compound & symmetry & system & functional & remark & result & experiment \\
\hline
tetragonal MnFe$_{2}$Ni intermetallic & I4/mmm & neutral Fe vacancy defect (v$_{\mathrm{Fe}}$), 36-atom cell & DFT (r2SCAN) & doubtful: it relaxed to a cell whose proportions differ from the given one's by over 8% & mean density of states in a window of roughly ±0.4 eV centred on E$_{F}$ 0.765 states/eV per atom; spin polarization near E$_{F}$ -53.97 %; total magnetization of the cell 85.9 μ_B; maximum spin magnetic moment on a single atom 3.602 μ_B & - \\
BaHfAs2 & R-3m & - & PET-OMat-S (machine-learned potential) & - & frequency of the lowest Γ-point optical mode (negative values denote imaginary frequencies) 77.23 1/cm & - \\
orthorhombic barium iridium sulfide (BaIrS$_{2}$) & Cmcm & - & DFT (r2SCAN) & - & density 6.566 g cm⁻³; mean nearest-neighbor separation 2.542 Å; cell parameter a 6.668 Å; lattice constant b 10.84 Å; cell parameter along the c axis 5.512 Å; average nearest-neighbor distance around S (CN = 2) 2.340 Å & - \\
orthorhombic Rb$_{2}$PdBr$_{2}$ClI & Amm2 & - & PET-MAD-S 1.6+D3(BJ) (machine-learned potential) & - & heat of formation -1.50 eV per atom & - \\
anti-CdI2-type tantalum hemicarbide & - & Sn incorporated on the Ta sublattice (Sn$_{\mathrm{Ta}}$), 1 in 18 & r2SCAN+SOC & - & substitution energy E$_{sub}$ 3.72 eV & - \\
tetragonal Co$_{5}$Cu$_{2}$Al$_{7}$ intermetallic & P4/mmm & Ir incorporated on the Co sublattice (Ir$_{\mathrm{Co}}$) (site 2 of 3), 10% Ir & TM & - & mean density of states in a window of roughly ±0.4 eV centred on E$_{F}$ 0.387 states/eV per atom & - \\
Ti2Pt2SSe7 & P3m1 & Sb substituting for Se (site 6 of 7), 1 in 21 & rev-vdW-DF2 & doubtful: it includes the strain energy of another functional's geometry & substitution energy E$_{sub}$ 1.64 eV & - \\
NpOs2Si2 & I4/mmm & (100) surface, 4.1 Å film & PBEsol+SOC & - & surface energy γ 2.49 J/m² & - \\
tetragonal MgRh$_{2}$Ni intermetallic & I$\bar{4}$m2 & (100) slab, 3.7 Å film & DFT (r2SCAN) & - & mean density of states in a window of roughly ±0.2 eV centred on E$_{F}$ 1.469 states/eV per atom & - \\
monoclinic In$_{3}$AlN$_{2}$As$_{2}$ & Cm & Ge incorporated on the In sublattice (Ge$_{\mathrm{In}}$) (next to 1 N), 1 in 12 & DFT (r2SCAN) & - & mean density of states in a window of roughly ±0.4 eV centred on E$_{F}$ 0.100 states/eV per atom & - \\
YSc4Ir5 & P4/mmm & Hf substituting for Sc (8-fold site), 1 in 16 & SOGGA11 & - & substitution energy E$_{sub}$ -0.28 eV & - \\
double perovskite LiLa$_{2}$NbO$_{6}$ & - & (010) slab, 5.8 Å film & hybrid DFT (HSE06) & - & calculated bandgap energy 4.68 eV & - \\
tetragonal strontium samarium aluminum oxide (SrSm$_{2}$Al$_{2}$O$_{7}$) & I4/mmm & - & vdW-DF2 & - & calculated largest spacing between adjacent energy levels near the Fermi level 1.675 eV; calculated electronic gap between occupied and empty levels 0.000 eV & - \\
rhombohedral ScIn$_{3}$C$_{2}$S$_{2}$ & R$\bar{3}$m & - & DFT (r2SCAN) & - & mean atomic volume 16.5 Å³ per atom & - \\
hexagonal lutetium gold silicide (LuAuSi) & P$\bar{6}$m2 & - & DFT (r2SCAN) & - & mean density of states in a window of roughly ±0.2 eV centred on E$_{F}$ 0.197 states/eV per atom & - \\
α-AgGaO2 & R-3m & Sc substituting for Ga, 1 in 7 & hybrid DFT (HSE06) & - & calculated largest spacing between adjacent energy levels near the Fermi level 2.250 eV; calculated electronic gap between occupied and empty levels 2.250 eV & undoped AgGaO2 (α, R-3m): band gap 2.4 eV \\